DFT results

binding of C6H4O2²⁻ to [Fe(C6H4O2)(H2O)4] in water to give [Fe(C6H4O2)2(H2O)]²⁻ and 3 H2O, ligand, in any protonation state: catecholate; r2SCAN-D4/SMD//B3LYP-D4 with 12 explicit outer waters (remark: the same calculation in ωB97M-V/SMD missed its lab check; the method's mean absolute error on like measurements is 2.9 log units); log10 of the binding constant at 25 °C 4.9
a-InGaZnO (In:Ga:Zn = 2:3:1), In atom (bonded to 5 O; 3.56 Å from the defect) at interstitial H (charge -1; as H on metal; nearest metals In at 1.8 Å, In at 2.1 Å, Ga at 2.7 Å, Ga at 2.8 Å and In at 3.2 Å); DFT (r2SCAN) (remark: such values missed their lab check, which had only other elements; a learned potential made the glass; the structure isn't a minimum in HSE06; usually not the lowest form at this charge; includes a lasting rearrangement of the glass); quadrupole coupling C_Q of ¹¹⁵In 207 MHz; field-gradient asymmetry η 0.57
SiC (F-43m), brittle cleavage parallel to the (100) crystallographic plane, cut between atomic planes 1.09 Å apart, with Si outermost on one side and C on the other; DFT (r2SCAN) (remark: may depend on the slab's thickness); rigid separation energy (rigidly separated, far apart) 10.685 J/m²
Nb substituting for one Co atom at a depth of 1.9 Å in Co/Si-terminated CoSi2(110), Nb relaxes off the site; rev-vdW-DF2 (remark: this method missed its lab check on pure metals); substitution energy (Nb taken from solid Nb, Co returned to ferromagnetic solid Co) 1.56 eV
SiHI2OH + H2O → SiI2(OH)2 + H2 (gas-phase protonolysis); ωB97X-D3(BJ); activation entropy at 298 K and 1 bar (from separated reactants, singlet path) -156.5 J/(mol K); zero-point contribution to the activation enthalpy (from separated reactants, singlet path) 0.7 kJ/mol
rutile GeO2(110) pre-fluorinated to 5.6 terminal and 5.6 bridging F per nm², with 3.7 HF per nm² subsequently adsorbed, 1.07 nm² cell; r2SCAN+rVV10 (remark: a rebuilt layer, which a real surface needn't reach; from a provisional projection; sensitive to the slab's thickness); mean ICOHP of the intact back bonds to Ge before the modification (lifted surface O bonded to 1 H of the added atoms) -6.32 eV; mean ICOHP of the intact back bonds to Ge after the modification (lifted surface O bonded to 1 H of the added atoms) -5.35 eV
RhSi (Pnma), Li migration by the vacancy mechanism, on Si's site, paired with a vacancy of Si, axes b < a < c, rich limits set by the pure elements or spontaneous vacancies, ignoring other compounds; DFT (r2SCAN) (remark: this method missed its lab check; diffusion in real samples may be far faster); activation energy of diffusion with equilibrium vacancies (Rh-rich) 1.92 eV; activation energy of diffusion with equilibrium vacancies (Si-rich) 3.61 eV
antipolar Pbca phase of HfO2 with Y and Ta substituted on 6.25% and 6.25% of the cation sites, respectively, clamped to the polar phase's (001) plane at -2% biaxial strain, in its own lowest orientation, one quasi-random Hf28Y2Ta2O64 cell; DFT (PBEsol) (remark: not checked against measurements); energy relative to the polar Pca21 film -45.0 meV per formula unit
hydrogen interstitial near the interface of nitrided SiO2 on polar 4H-SiC surfaces, 0.3 Å into the amorphous SiO2 from interface 2, the C face, (000-1), of 4H-SiC against nitrided SiO2, bonded to 1 N at charge +1, bonded to 1 C at charge -1; HISS (remark: one site in one model; includes a wider rearrangement of the stack; its rebonding leaves an atom further out short of a bond; the same calculation in HSE06 missed its lab check); effective correlation energy U (charge 0) 0.10 eV
Re (P63/mmc), N–vacancy complex, vacancies in equilibrium, under 1 bar of N2, if no compound forms; DFT (r2SCAN) (remark: not checked against measurements); log10 of the solubility in N atoms per host atom (100 °C) -36.5; log10 of the solubility in N atoms per host atom (400 °C) -21.9; log10 of the solubility in N atoms per host atom (800 °C) -15.1
a-InGaZnO (In:Ga:Zn = 10:1:1), In atom (bonded to 6 O; to 5 O without the defect; 2.71 Å from the defect) at interstitial H (charge -1; as a hydroxyl; nearest metals In at 2.5 Å, In at 2.6 Å, In at 2.7 Å, In at 2.7 Å and In at 3.0 Å); HSE06 on r2SCAN geometries (remark: such values missed their lab check, which had only other elements; a learned potential made the glass; it may ionize in a larger cell; metals trap two of the electrons, and in HSE06 such forms are almost never as stable as charge +1; includes a lasting rearrangement of the glass); quadrupole coupling C_Q of ¹¹⁵In 179 MHz
amorphous HfO2 on amorphous InGaZn4O7, O atom (bonded to 1 H at 0.99 Å, 1 Zn at 2.05 Å and 1 In at 2.15 Å; bonded to the added H; 3.4 Å into the amorphous InGaZn4O7 from the interface) at an O vacancy with added NH (charge +6; 1.6 Å into the amorphous InGaZn4O7 from the interface) in a stack; HSE06 ΔSCF (remark: atoms' shifts narrowly missed their lab check; one small model of the interface; includes a wider rearrangement of the stack; an unsure alignment; atoms move off their sites; the passivant doesn't stay bonded at the defect); core-level O 1s binding-energy shift (relative to the mean line inside the amorphous InGaZn4O7 without the defect) 1.15 eV